A Zn atom (bonded to 4 O; 3.49 Å from the defect) at an O vacancy holding two H (charge 0; as two H on metals; the missing O was bonded to 3 Ga; nearest metals Ga at 1.8 Å, Ga at 2.1 Å, Ga at 2.2 Å, Zn at 3.4 Å and Ga at 3.5 Å) in Ga-Zn-O in the amorphous phase (Ga:Zn at. ratio 2:1) was studied in LAK on r2SCAN geometries (remark: such values missed their lab check; a learned potential made the glass), where its ⁶⁷Zn quadrupolar coupling constant C_Q equals -15.7 MHz. A Zn atom (bonded to 4 O at 1.92 to 2.03 Å) in amorphous Ga-Zn oxide (Ga:Zn = 1:5) (defect-free, quenched sample 4) was studied in LAK on r2SCAN geometries (remark: such values missed their lab check; a learned potential made the glass), where its ⁶⁷Zn quadrupolar coupling constant C_Q equals 16.3 MHz.